DFT results

Within DFT (PBEsol), a neutral missing Bi atom (V(Bi)) in Sc8Bi3AsTe4 (R-3m) (32 atoms/cell) is found to have an electronic density of states near the Fermi level (within about 0.4 eV) of 0.591 states/eV per atom.